Calculated properties

DFT-HSE06 predicts that a neutral vacancy on the bromine sublattice in Ba2CN2BrI [Cm] (28 atoms per supercell) has a calculated widest gap near the Fermi level of 3.645 eV, a calculated gap between filled and empty levels of 0.717 eV, a net spin moment of the cell of 1 μB and a largest spin moment on one atom of 0.027 μB.

DFT-HSE06 predicts that lead substituting for bismuth in Na2YBiTe4 [P2/m] (1 in every 4 substituted) (remark: doubtful: it includes the strain energy of another functional's geometry) has a substitution energy of 0.55 eV.